harmonic transition-state theory on r2SCAN+rVV10//rev-vdW-DF2 gives cyclo[CCCHCHCH]* → cyclo[CCCCHCH]* + H* on Si/Ti-terminated Ti5Si3(0001) (remark: the same calculation in rev-vdW-DF2 missed its lab check on barriers; run without spin, with rev-vdW-DF2's change with spin added; the program warned about an electronic state) a decadic logarithm of the forward rate coefficient in s⁻¹ at 200 °C of 0.0, a decadic logarithm of the forward rate coefficient in s⁻¹ at 300 °C of 2.2, a decadic logarithm of the forward rate coefficient in s⁻¹ at 400 °C of 3.8 and a log10 of the site-normalized backward rate constant in s⁻¹ at unit coverages, 300 °C of -7.6.

r2SCAN predicts that B replacing one Si atom near the interface of the Si3N4/Si(001) stack after H addition (d_int = 0.7 Å (in Si, from interface #1)) (remark: one site in one model; includes a wider rearrangement of the stack; not checked against measurements) has a detachment energy of hydrogen as a free atom, with the charge state staying at +1 of 2.10 eV, a detachment energy of hydrogen as a free atom, with the charge state staying at 0 of 2.88 eV, a detachment energy of hydrogen as a free atom, with the charge state staying at -1 of 1.93 eV, a hydrogen binding energy referenced to the free atom for a Fermi level at the silicon valence band edge (positive when bound) of 2.74 eV, a BE relative to gas-phase atomic H (E_F = (E_C + E_V)/2 of Si, positive = favorable binding) of 2.81 eV and an energy required to remove H as a free atom with E_F at the bottom of the Si conduction band of 2.43 eV.

HSE06-D3(BJ)//r2SCAN+rVV10 predicts that the reaction O-H* + AlH3(NMe3) → O-AlH2(NMe3)* + H2 (first ligand exchange) on hydroxylated α-Al2O3(0001) with 15.3 bridging OH per nm² (1.37 nm² surface cell) (remark: not checked against measurements) has a ΔE_ads of the pre-reaction complex (negative when bound) of -1.25 eV, a ΔE_rxn (separated reactants → separated products) of -1.57 eV, a final-state energy with the by-product desorbed, referenced to the isolated reactants (best site found) of -1.88 eV, a net energy change for adsorption plus surface reaction, starting from separated reactants and excluding product desorption of -1.68 eV and a gaseous product desorption energy of 0.11 eV.

HSEsol predicts that Cu at the Ga position next to a Ga-on-As antisite in ZB GaAs (ground-state configuration in each charge state) has a P_min (q = -1, E_F at VBM), lowest principal value of the elastic dipole tensor P_ij (P > 0 for expansion) of -8.7 eV, an elastic dipole P_mid (intermediate eigenvalue, positive for outward expansion of the crystal), charge -1, E_F = VBM of 0.5 eV and a largest eigenvalue of the defect force-dipole tensor at charge -1, with the Fermi level at the valence band edge (positive when the defect expands the lattice) of 5.9 eV.

rev-vdW-DF2 predicts that an ordered monolayer of the amine C8H19N (R-NH2 → RNH2*, R = octyl) on bare wurtzite ZnO(10-10) (remark: this kind of calculation missed its lab check) has a grafting density σ with minimum energy per molecule (σ = 2.98, 3.98 or 4.47) of 2.98 molecules/nm².

RPBE on r2SCAN geometries gives a single interstitial Ga atom in a-Ta50N32O18 (geometry-optimized from the largest cavities, site average) (remark: the same calculation in r2SCAN missed its lab check; a learned potential made the glass; a lower path may be missing; single hops understate the barrier to diffusion) a smallest single-jump activation barrier of 1.51 eV and a solution energy at the transition state of the lowest-barrier hop (bulk Ga reference) of 2.61 eV.

r2SCAN predicts that Al diffusion along the Σ13 (320)[001] symmetric tilt grain boundary in fcc Cu (remark: this method missed its lab check) has an excess energy of Al on a substitutional site over the most favorable Al configuration there of 0.00 eV, a ΔE(Al_Cu–V_Cu) vs. the lowest-energy Al configuration there of 0.25 eV and an excess energy of interstitial or interstitialcy Al over the most favorable Al state there of 0.28 eV.

HSE06 predicts that Sn at the Ga position next to Zn at the Ga position in monoclinic Ga2O3 (charge +1, spin 1/2, on the Ga site with 4 O at a mean 1.84 Å and the Ga site with 6 O at a mean 2.00 Å, about Cs symmetry, nucleus: O with 3 Ga at 1.84 to 1.92 Å, 2.78 Å from the atom with the most spin, mean of 2 alike) has an atomic p spin population ρ_p (PAW sphere) of 0.018 electrons.

PBE0-D3(BJ)//ωB97X-D3(BJ) gives the gas-phase reaction RhCl(PF3)2 + H2O2 → Rh(OOH)(PF3)2 + HCl (remark: the same calculation in ωB97M-V missed its lab check on transition metals' reaction enthalpies) an enthalpy of reaction at 298 K of 29.0 kJ mol⁻¹.

rev-vdW-DF2 gives an ordered monolayer of the thiol C10H5F17S (R-SH → RS* + ½ H2, R = 1H,1H,2H,2H-perfluorodecyl) on bare WC(0001), ending in W (1-molecule cell, 3.42 molecules/nm²) (remark: this kind of calculation missed its lab check; such changes were mostly too negative) an overlayer-induced change in work function ΔW of -0.70 eV.

r2SCAN predicts that an O atom (bonded to 1 In, 1 Ga and 2 Zn; 3.23 Å from the defect) at interstitial H (charge -1; as H on metal; nearest metals Zn at 1.6 Å, In at 2.2 Å, Zn at 2.6 Å, Ga at 2.7 Å and Ga at 3.1 Å) in amorphous In-Ga-Zn oxide (In:Ga:Zn = 1:3:6) (remark: such values missed their lab check; a learned potential made the glass; usually not the lowest form at this charge; includes a lasting rearrangement of the glass; the sign means little, as η is near 1) has a nuclear quadrupole coupling constant C_Q of ¹⁷O of 2.22 MHz and an EFG asymmetry parameter η of 0.91.

PBEsol gives the band of the symmetric Si-Cl stretch of Cl bonded to Si (mixed with the Ge-Si stretch of Si bonded to three Cl and Ge; one mode per cell) at the reacting site after the step SiCl2(g) + Cl* → SiCl3* (at a surface Ge atom next to Si) on Cl:Si(001)-2×1 (2.4 nm² supercell) (remark: not checked against measurements; the product may have lower forms; rough, from few k-points) an infrared band strength per cell, summed over the two in-plane axes of 110 km/mol.

HISS gives Zn_Hf near the a-HfO2/a-InGa3Zn2O8 interface (within a-HfO2, 1.3 Å beyond interface 2, first shell of 6 O) (remark: one site in one model; a broken-symmetry spin state; the same calculation in HSE06 missed its lab check) an effective electron correlation energy, U_eff, of the defect in charge state 0 of 0.67 eV.

r2SCAN predicts that an O atom (bonded to 2 In and 1 Ga; 3.63 Å from the defect) at an O vacancy (charge +2; the missing O was bonded to 4 In; nearest metals In at 2.2 Å, In at 2.4 Å, In at 2.5 Å, In at 2.5 Å and In at 3.0 Å) in amorphous In-Ga-Zn oxide (In:Ga:Zn = 3:2:1) (remark: not checked against measurements; a learned potential made the glass; without the cell's charged background, about 0.2 eV higher per unit of positive charge; with the core hole its sign may differ) has an initial-state O 1s core-level binding energy shift relative to the O average in the defect-free film of -0.57 eV and an initial-state ΔBE(O 1s) vs. the same atom without the defect of 0.23 eV.

harmonic transition-state theory on RPBE//rev-vdW-DF2 gives Rh(CH2CHCH2)(CO)2* → Rh(CH2CHCH2)(CO)* + CO* on CH3CH(CH2)CH3-precovered (2.0 nm⁻²) Al/Rh-terminated RhAl(110) (1.01 nm² surface supercell) (remark: the layer rearranges into a higher form than its reference, and a lower one may exist; may be too fast, as any rise to the separated fragments isn't counted) a decadic logarithm of the forward rate coefficient in s⁻¹ at 200 °C of 13.0, a decadic logarithm of the forward rate coefficient in s⁻¹ at 300 °C of 13.1, a decadic logarithm of the forward rate coefficient in s⁻¹ at 400 °C of 13.1 and a log10(reaction probability per collision from the gas) at 300 °C, site blocking by the layer ignored of -0.1.

PBE0-D3(BJ)//ωB97X-D3(BJ) predicts that the ligand-exchange pathway from WH2Br3 + SiH4 to WH3Br2 + SiH3Br in the gas phase (remark: not checked against measurements; strong spin-orbit coupling is left out) has an activation enthalpy ΔH‡ at 298 K for the doublet pathway from isolated reactants of 50.1 kJ mol⁻¹.